First-principles data

Compound & Space group & Case & Theory & Calculated VBM–CBM gap [eV] \\
\hline
Pd3Ag & Pm-3m & -2.25% biaxial strain in the (001) plane, other dimensions held & LAK & 0.00 \\
Al$_4$As$_2$InSb$_3$ & No. 8 & - & LDA & 0.68 \\